First-principles data

Compound; System; Theory; Remark; Result
sinoite (disilicon dinitride oxide); nearest-neighbor N_O–Va_O pair, lowest-energy configuration for each charge state; HSE06; "the supercell may bias an open shell's anisotropy; a charge isn't stable at this strain; not checked against measurements"; "ε(0/-1) − E_VBM at ΔV/V = +1.5% (hydrostatic) 2.070 eV; defect level E(0/-1) − E_v, (001) biaxial strain of +2% 2.036 eV; (0/-1) charge transition level above the VBM at +1% strain under uniaxial stress along [100] 2.018 eV"
α-germanium; nearest-neighbor S_Ge–Fᵢ pair, lowest-energy configuration for each charge state; HSE06; a charge isn't stable at this strain; "ε(+1/-1) − E_VBM at ΔV/V = +1.5% (hydrostatic) 0.720 eV; ε(+1/-1) − E_VBM for the lowest-energy orientation under [110] uniaxial stress at +1% strain 0.667 eV"